Calculations on the reaction O-AlEt2* + H2O2 → O-AlEt(OOH)* + C2H6 (co-reactant's ligand exchange; following O-H* + AlEt3 → O-AlEt2* + C2H6; the grafted Al is bonded to one O and one OH of the surface) on OH-terminated α-cristobalite SiO2(101) with 4.9 OH nm⁻² as single silanols (1.63 nm² surface cell) with r2SCAN+rVV10 yield a TS bond length of the new Al-O bond of 1.87 angstrom, a TS bond length of the new H-O bond of 1.36 angstrom, a TS bond length of the new H-C bond of 1.40 angstrom, an interatomic O-H distance at the TS for the shorter of two bonds that break of 1.09 angstrom, a transition-state O-H bond length, longer of the two bonds broken of 1.25 angstrom and a TS bond length of the scissile Al-C bond of 2.09 angstrom.